First-principles data

At the r²SCAN on HSE06 geometries level, interstitial Cu in alpha-quartz SiO2 (P3221) (charge +2, spin 1/2, about C1 symmetry, nucleus: Cu with 4 O at 1.89 to 2.26 Å, part of the defect and with the most spin) shows a site spin magnetisation (Voronoi-cell integration) of 0.693 electrons.
At the HSE06 level, the Zn_Si–V_Si pair in silicon (Si) (charge -1, spin 1/2, about Cs symmetry, nucleus: Si with 3 Si at 2.36 to 2.40 Å and 1 Zn at 2.72 Å, 4.13 Å from the atom with the most spin, mean of 2 alike) shows a site spin magnetisation (Voronoi-cell integration) of 0.045 electrons, a s-orbital spin population in the atom's PAW sphere of 0.006 electrons and an atomic p spin population ρ_p (PAW sphere) of 0.015 electrons.
At the DD-PBE0 on HSE06 geometries level, the C_O–F_i pair in monoclinic hafnium oxide (charge 0, spin 1/2, on the O site with 3 Hf at a mean 2.08 Å, about C1 symmetry, nucleus: Hf with 7 O at 2.09 to 2.27 Å and 1 C at 2.21 Å, 2.21 Å from the atom with the most spin) (remark: a lower, rearranged state exists) shows a site spin magnetisation (Voronoi-cell integration) of -0.012 electrons.
At the r²SCAN on HSE06 geometries level, F on O's site next to a vacancy of N in Si2N2O (Cmc21) (charge -1, spin 1/2, about C1 symmetry, nucleus: Si with 1 O at 1.66 Å, 2 N at 1.78 to 1.81 Å and 1 Si at 2.52 Å, 3.01 Å from the atom with the most spin) shows a site spin magnetisation (Voronoi-cell integration) of 0.131 electrons.
According to r²SCAN on HSE06 geometries, a P_i center in indium phosphide (InP) (charge 0, spin 1/2, about Cs symmetry, nucleus: In with 4 P at 2.45 to 2.60 Å, 2.45 Å from the atom with the most spin) has a site spin magnetisation (Voronoi-cell integration) of 0.005 electrons.
According to PBEsol on HSE06 geometries, Si on C's site in 4H-SiC (P63mc) (4H polytype, charge +1, spin 1/2, on the quasi-cubic site of C, about C1 symmetry, nucleus: Si with 3 C at 1.85 to 1.88 Å and 1 Si at 2.20 Å, 2.2 Å from the atom with the most spin) has a site spin magnetisation (Voronoi-cell integration) of 0.064 electrons.
At the HSE06 level, interstitial Ta in beta-Si3N4 (P63/m) (charge 0, spin 1/2, about S6 symmetry, nucleus: Si with 4 N at 1.72 to 1.74 Å, 4.55 Å from the atom with the most spin, mean of 6 alike) shows a site spin magnetisation (Voronoi-cell integration) of 0.000 electrons.
According to HSE06, an O_i center in cubic yttrium oxide (Ia-3) (charge -1, spin 1/2, about C1 symmetry, nucleus: Y with 6 O at 2.24 to 2.32 Å, 3.96 Å from the atom with the most spin) (remark: this charge is never the stable one) has a site spin magnetisation (Voronoi-cell integration) of 0.001 electrons, an atomic p spin population ρ_p (PAW sphere) of 0.002 electrons and a f-electron spin density integrated over the atomic PAW sphere of 0.001 electrons.
At the PBEsol on HSE06 geometries level, an Al_Si center in hafnium silicate (HfSiO4) (I41/amd) (charge 0, spin 1/2, about Cs symmetry, nucleus: Hf with 8 O at 2.09 to 2.35 Å, 2.35 Å from the atom with the most spin) (remark: a lower, rearranged state exists) shows a site spin magnetisation (Voronoi-cell integration) of -0.007 electrons.